First-principles data

Calculations on Cu₄ScGd (space group Pmma, No. 51) ((1,1) superlattice) with PBEsol yield a mean separation ⟨d⟩ between scandium and its 16 closest neighbors of 3.033 Å.